First-principles data

- (010) Cu2CdSiS4 surface in No. 31: HSE06, as a correction to r2SCAN+rVV10 IP (HSE06) 5.89 eV, HSE06 electron affinity of the most stable surface 3.51 eV
- (001) Li2ThTe3 surface in No. 12: HSE06, as a correction to r2SCAN+rVV10 IP (HSE06) 4.90 eV, HSE06 electron affinity 3.05 eV
- (0001) ZnRe2O8 surface in No. 164: HSE06, as a correction to r2SCAN+rVV10 IP (HSE06) 10.04 eV, HSE06 electron affinity 4.57 eV
- (101) CuMnGaS3 surface in No. 20, against: InP: HSE06, as a correction to r2SCAN+rVV10 IP (HSE06) 6.27 eV, HSE06 electron affinity 3.64 eV
- SrNiTeO6 in P312, (11-22) surface: HSE06, as a correction to r2SCAN+U+rVV10 (remark: a learned potential puts a cut that couldn't be used 0.14 J/m² lower) IP (HSE06) 7.98 eV, HSE06 electron affinity of the most stable surface 4.74 eV
- AgIn3Sb2Te2 in P-4m2, (001) surface: HSE06, as a correction to r2SCAN+rVV10 IP (HSE06) 5.07 eV, HSE06 electron affinity of the most stable surface 4.45 eV
- (100) beta-BeO surface, atoms: as cut: HSE06, as a correction to r2SCAN+rVV10 IP (HSE06) 7.00 eV, HSE06 electron affinity -2.13 eV [experiment: BeO (P63mc): electron affinity = 1.5 eV]
- (110) AgZnGaS3 surface in No. 122: HSE06, as a correction to r2SCAN+rVV10 IP (HSE06) 6.51 eV, HSE06 electron affinity of the most stable surface 4.03 eV
- (110) zinc-blende MgS surface: HSE06, as a correction to r2SCAN+rVV10 IP (HSE06) 7.23 eV, HSE06 electron affinity 2.50 eV
- (001) Bi2OSe2 surface in No. 129, atoms: as cut: HSE06, as a correction to r2SCAN+rVV10 IP (HSE06) 5.32 eV, HSE06 electron affinity 4.30 eV
- (001) Li2NiO3 surface in No. 12: HSE06, as a correction to r2SCAN+U+rVV10 (remark: about 2.6 eV more on a face of like energy) IP (HSE06) 4.53 eV, HSE06 electron affinity of the most stable surface 1.63 eV
- (010) Ag(NO3)2 surface in No. 15: HSE06, as a correction to r2SCAN+rVV10 (remark: about 0.3 eV more on a face of like energy; a learned potential puts a cut that couldn't be used 0.08 J/m² lower) IP (HSE06) 7.72 eV, HSE06 electron affinity of the most stable surface 6.18 eV
- MgHg3Te4 in P-43m, (100) surface: HSE06, as a correction to r2SCAN+rVV10 IP (HSE06) 5.40 eV, HSE06 electron affinity of the most stable surface 4.64 eV
- (110) zinc-blende BePo surface: HSE06, as a correction to r2SCAN+rVV10 IP (HSE06) 5.03 eV, HSE06 electron affinity 2.82 eV
- (100) MgO surface in No. 225, against: CdTe: HSE06, as a correction to r2SCAN+rVV10 IP (HSE06) 6.09 eV, HSE06 electron affinity -0.59 eV [experiment: ionisation energy = 6.7 eV (rock-salt, (100) face); MgO (Fm-3m): electron affinity = 1.2 eV]
- (110) sphalerite-type CdSe surface: HSE06, as a correction to r2SCAN+rVV10 IP (HSE06) 6.23 eV, HSE06 electron affinity of the most stable surface 4.65 eV [experiment: CdSe (P63mc): electron affinity = 4.95 eV (approximate value); CdSe (wurtzite, P63mc): ionisation energy = 6.62 eV ((110) face, photothreshold)]